Computed values

Compound & Case & Theory & Remark & Shortest distance from the molecule's N to the surface's W [Å] & Elongation of the molecule's most stretched Si-N bond on adsorption [%] & Net Bader charge of the adsorbed molecule [e] \\
\hline
bare (110) face of tungsten & (dimethylamino)dimethyl(octyl)silane adsorbed, surface cell area 1.48 nm² & r2SCAN+rVV10 & crowded by its periodic images & 2.42 & 6 & -0.20 \\